Computed values

Task: estimate the PBEsol on HSE06 geometries result for the complex formed by Be in an interstitial position and a Mn-on-Ga substitution in hexagonal gallium nitride (charge +2, spin 2, about Cs symmetry, nucleus: Ga with 4 N at 1.94 to 1.95 Å, 3.18 Å from the atom with the most spin, mean of 2 alike).
Answer: C_Q(⁶⁹Ga) 3.96 MHz and spin-up minus spin-down electron count in the atom's Voronoi cell 0.014 electrons